Calculated properties

CuGePS [R3m, rhombohedral]; HSE06 + SOC; undoped Seebeck coefficient (300 K) -361 μV/K; undoped Seebeck coefficient (600 K) -219 μV/K; undoped Seebeck coefficient (900 K) -177 μV/K
Ag3SnP7 [P21/m, monoclinic]; r2SCAN + SOC (remark: The undoped crystal's own electrons and holes change the coefficient by 10 μV/K or more up to 10¹⁸ per cm³ at 600 K and up to 10¹⁹ at 900 K, and the second set's often at heavier doping and lower temperature too. Those values hang on the gap, and on giving electrons and holes the same relaxation time. r2SCAN usually makes a gap too narrow. HSE06 gives these bands a gap of 1.09 eV); undoped Seebeck coefficient (600 K) -144 μV/K; undoped Seebeck coefficient (900 K) -84 μV/K
Ag4TeO5 [I4/m]; r2SCAN + SOC (remark: The undoped crystal's own electrons and holes change the coefficient by 10 μV/K or more up to 10¹⁹ per cm³ at 300 K, up to 10²¹ at 600 K and up to 10²¹ at 900 K, and the second set's often at heavier doping and lower temperature too. Those values, of which some even have their sign reversed, hang on the gap, and on giving electrons and holes the same relaxation time. r2SCAN usually makes a gap too narrow. HSE06 gives these bands a gap of 0.86 eV); undoped Seebeck coefficient (300 K) -172 μV/K; undoped Seebeck coefficient (600 K) -121 μV/K; undoped Seebeck coefficient (900 K) -110 μV/K
BaAg2S2 [P-3m1]; r2SCAN + SOC; undoped Seebeck coefficient (a, 900 K) -485 μV/K; undoped Seebeck coefficient (c, 900 K) -500 μV/K
Ge4TeSe3 [Pmn21, orthorhombic]; r2SCAN + SOC (remark: The undoped crystal's own electrons and holes change the coefficient by 10 μV/K or more up to 10¹⁸ per cm³ at 600 K and up to 10¹⁹ at 900 K, and the second set's often at heavier doping and lower temperature too. Those values hang on the gap, and on giving electrons and holes the same relaxation time. r2SCAN usually makes a gap too narrow. HSE06 gives these bands a gap of 0.81 eV); undoped Seebeck coefficient (a, 300 K) 580 μV/K; undoped Seebeck coefficient (a, 600 K) 244 μV/K; undoped Seebeck coefficient (a, 900 K) 160 μV/K; undoped Seebeck coefficient (b, 300 K) 844 μV/K; undoped Seebeck coefficient (b, 600 K) 378 μV/K; undoped Seebeck coefficient (b, 900 K) 179 μV/K
BOS [P1, triclinic]; r2SCAN + SOC (remark: The undoped crystal's own electrons and holes change the coefficient by 10 μV/K or more up to 10¹⁸ per cm³ at 900 K, and the second set's often at heavier doping and lower temperature too. Those values hang on the gap, and on giving electrons and holes the same relaxation time. r2SCAN usually makes a gap too narrow. HSE06 gives these bands a gap of 2.17 eV); undoped Seebeck coefficient (best conducting, 900 K) -714 μV/K; undoped Seebeck coefficient (second, 900 K) 873 μV/K; undoped Seebeck coefficient (third, 900 K) 788 μV/K
Mg2ZnN2 [C2/m, monoclinic]; r2SCAN + SOC (remark: The undoped crystal's own electrons and holes change the coefficient by 10 μV/K or more up to 10¹⁹ per cm³ at 900 K, and the second set's often at heavier doping and lower temperature too. Those values hang on the gap, and on giving electrons and holes the same relaxation time. r2SCAN usually makes a gap too narrow. HSE06 gives these bands a gap of 1.71 eV); undoped Seebeck coefficient (600 K) -685 μV/K; undoped Seebeck coefficient (900 K) -462 μV/K
Cd2TeS [P-4m2]; HSE06 + SOC; undoped Seebeck coefficient (a, 600 K) -519 μV/K; undoped Seebeck coefficient (a, 900 K) -361 μV/K; undoped Seebeck coefficient (c, 600 K) -812 μV/K; undoped Seebeck coefficient (c, 900 K) -563 μV/K
NdRuAsO [P4/nmm]; r2SCAN + SOC (remark: The undoped crystal's own electrons and holes change the coefficient by 10 μV/K or more up to 10²¹ per cm³ at 300 K, up to 10²¹ at 600 K and up to 10²¹ at 900 K, and the second set's often at heavier doping and lower temperature too. Those values hang on the overlap, and on giving electrons and holes the same relaxation time. r2SCAN can close a real gap. In the DFT code and without spin-orbit coupling, HSE06 gives these bands no gap); undoped Seebeck coefficient (300 K) 3 μV/K; undoped Seebeck coefficient (600 K) 4 μV/K; undoped Seebeck coefficient (900 K) 5 μV/K
Ge4SeS3 [Pm, monoclinic]; HSE06 + SOC; undoped Seebeck coefficient (600 K) -94 μV/K; undoped Seebeck coefficient (900 K) -60 μV/K
CdZnO2 [P-4m2, tetragonal]; HSE06 + SOC; undoped Seebeck coefficient (900 K) -603 μV/K
IrAsS4 [C2/m, monoclinic]; HSE06 + SOC; undoped Seebeck coefficient (best conducting, 600 K) -390 μV/K; undoped Seebeck coefficient (best conducting, 900 K) -240 μV/K; undoped Seebeck coefficient (second, 600 K) -466 μV/K; undoped Seebeck coefficient (second, 900 K) -342 μV/K; undoped Seebeck coefficient (third, 600 K) 105 μV/K; undoped Seebeck coefficient (third, 900 K) 45 μV/K